Simulation summary

crystal & symmetry & case & method & remark & principal ²⁵Mg hyperfine value (smallest in size) [MHz] & principal ²⁵Mg hyperfine value (middle in size) [MHz] & principal ²⁵Mg hyperfine value (largest in size) [MHz] \\
\hline
4H-SiC & - & oxygen substitutional on carbon next to a magnesium substitutional on silicon, 4H polytype, charge +1, spin 1/2, on the hexagonal site of C and the quasi-cubic site of Si, about C1 symmetry, nucleus: Mg with 3 C at 2.05 to 2.16 Å and 1 O at 2.09 Å, part of the defect, 2.16 Å from the atom with the most spin & hybrid DFT (HSE06) & the isotropic part lacks core polarization & 0.28 & 10.9 & 11.1 \\
cubic BN & - & magnesium substitutional on boron, charge 0, spin 1/2, about C3v symmetry, nucleus: Mg with 4 N at 1.82 to 1.87 Å, part of the defect, 1.87 Å from the atom with the most spin & hybrid DFT (HSE06) & the isotropic part lacks core polarization & 2.47 & 13.3 & 13.3 \\
MgO & Fm$\bar{3}$m & iron substitutional on magnesium, charge +2, spin 2, about D4h symmetry, nucleus: Mg with 6 O at 2.06 to 2.14 Å, 3.01 Å from the atom with the most spin, mean of 4 alike & hybrid DFT (HSE06) & the isotropic part lacks core polarization & -0.17 & -0.18 & -0.75 \\